DFT results

Calculations on HfSnO4 (Cmmm, #65) (sheared by +1.5% between the [010] and [001] axes) with LDA yield a computed band gap of 2.22 eV.